Computed values

compound  symmetry  case  method  remark  result
tetragonal ZrO2 (zirconia)  P4_2/nmc  tetragonal structure, in tension along [001], other stresses relaxed  DFT-r2SCAN  past the first instability in r2SCAN  shortest Zr–O bond length at peak stress among bonds present in the unstrained crystal 2.02 Å; largest separation of initially neighbouring zirconium and oxygen atoms at the highest stress reached 2.76 Å
Au_ad on free-standing puckered single-layer SnS  -  -  rev-vdW-DF2  -  ground-state charge for electron chemical potential at midgap -1 e
GaN(0001), with OH on three in four of the top Ga atoms and H2O on the rest  -  reaction O-H* + MoO2Cl2 → O-MoO2Cl* + HCl (first ligand exchange), cell cross-section 1.05 nm² parallel to the surface  r2SCAN+rVV10  not checked against measurements; the polar slab has an unscreened field  best-site reaction energy including product desorption, from separated reactants to separated products (best of the sites found) -0.89 eV
anatase TiO2:Al (2 Al replacing Ti, 1 O vacancy, 24-formula-unit cell)  -  stress-free P2/m cell, most stable atomic arrangement found  DD-PBE0 on r2SCAN+rVV10 geometries  not checked against measurements  calculated E_gap 3.75 eV
H interstitial in amorphous In-Ga-Zn-O (In:Ga:Zn = 1:3:6)  -  Fermi energy at E_C, chemical potential set by ½H2  DFT-HSE06  a learned potential made the glass; not checked against measurements; some of its traps are shallow in r2SCAN, and may ionise in a larger cell  site-to-site variation (standard deviation) of ΔH_f for the defect with charge -1 0.43 eV
4H-SiC  P63mc  V on Si's site, 4H polytype, quasi-cubic (k) Si site, charge -1, 2 unpaired electrons, no free-carrier scattering, 1e20 defects/cm³, averaged over directions  PBEsol (partly with r2SCAN force constants) + T-matrix and Boltzmann transport  the same calculation in r2SCAN missed its lab check on dopants that give free carriers; the defect's scattering is probably a little low; leaves out scattering by the defect's spin or reorientation; from a small supercell, whose images affect the defect strongly; sensitive to a small gap between the defect's levels  reduction in lattice thermal conductivity at 300 K 53 %; additional thermal resistivity at 300 K 2.7 m K/kW
reaction [PtCl3(OH)(H2O)2](aq) ⇌ [PtCl3(OH)2(H2O)]⁻(aq) + H⁺(aq)  -  -  r2SCAN-D4/SMD//B3LYP-D4 with 12 explicit outer waters  the same calculation in ωB97M-V/SMD missed its lab check; the method's mean absolute error on like measurements is 2.6 log units; a species may have a lower form  acid dissociation constant (pKa) at 25 °C 2.2
NH2/NH-terminated β-Si3N4(0001) (6.0 NH2 nm⁻², 6.0 NH nm⁻²)  -  reaction N-Ta(NtBu)(NEt2)2* + NH3 → N-Ta(NtBu)(NH2)(NEt2)* + HNEt2 (co-reactant's ligand exchange; following N-H* + Ta(NtBu)(NEt2)3 → N-Ta(NtBu)(NEt2)2* + HNEt2; the grafted Ta is bonded to one NH of the surface), cell cross-section 1.50 nm² parallel to the surface  transition-state theory on HSE06-D3(BJ)//r2SCAN+rVV10  r2SCAN+rVV10 missed its lab check on barriers  log k (base 10, s⁻¹) referenced to the adsorbed state, T = 300 °C 5.1; log k (base 10, s⁻¹) referenced to the adsorbed state, T = 400 °C 6.4
SiF3CH3* dissociation to SiF2CH3* + F* over the Ru/Si-terminated CsCl-type RuSi(110) slab  -  -  RPBE//rev-vdW-DF2  -  transition-state energy relative to the gas-phase reactant 1.69 eV
a-InGaZnO4 (cooling rate 3 K/ps)  -  Ga atom (bonded to 5 O; 3.36 Å from the defect) at an O vacancy holding one H (charge +1; as H on metal; the missing O was bonded to 3 In; nearest metals In at 2.1 Å, In at 2.1 Å, In at 2.2 Å, Zn at 2.9 Å and Ga at 3.4 Å)  DFT-r2SCAN  such values missed their lab check; a learned potential made the glass  ⁷¹Ga quadrupole coupling constant (C_Q) -21.2 MHz; electric-field-gradient (EFG) asymmetry η 0.82
amorphous multicomponent oxide with In, Ga and Zn cations in a mole ratio of 3:2:1  -  O atom (bonded to 1 In and 2 Ga at 1.81 to 2.16 Å), pristine, quenched model 1  r2SCAN with semicore states  such values missed their lab check; a learned potential made the glass; the sign means little, as η is near 1  ¹⁷O QCC (C_Q) -4.01 MHz
HCl* dissociation to Cl* and H* on the Si-terminated TaSi2(10-12) surface  -  -  optB88-vdW//rev-vdW-DF2  not checked against measurements  ΔE_rxn (species adsorbed separately) -1.41 eV
amorphous SiO2 with 4.1 OH per nm²  -  Si atom (in C7H9O2Si; bonded to 2 O and C, and to O of the surface) of the adsorbed product of the step O-SiPh(OMe)2* + H2O → O-SiPh(OH)(OMe)* + MeOH (earlier: SiPh(OMe)3 binds at O-H and loses OMe as MeOH), coverage 0.69 per nm²  PBEsol ΔSCF on r2SCAN+rVV10 geometries  not checked against measurements; one small patch, and a learned potential made the glass; the surface is metastable, as it has a lower form; the product may have lower forms  core-level Si 2p3/2 binding-energy shift (relative to Si bonded to 3 O and C in gaseous SiPh(OMe)3) 0.82 eV
single-atom Sb on a free-standing graphene monolayer with a C divacancy  -  adatom at its adsorption site, supercell with 70 sheet atoms  r2SCAN+rVV10  -  E_vac − E_F on the atom's side 4.53 eV
free-standing rutile (P42/mnm) TiO2(100) slab with 6 cation layers  -  biaxial strain ε = -2%, bare surfaces  r2SCAN on r2SCAN+rVV10 geometries  not checked against measurements  E_surf (mean of both faces, relative to the equally strained crystal) 0.95 J/m²; absolute vacuum-level difference between the two surfaces 0.01 eV
one Ag atom on free-standing pristine monolayer h-BN, at 4% biaxial tension  -  where it lands  r2SCAN+rVV10  -  Bader charge of Ag 0.01 e; atomic moment of silver by Hirshfeld analysis 0.83 Bohr magnetons; total magnetic moment 1 Bohr magnetons; distance of closest approach between Ag and B atoms 2.63 Å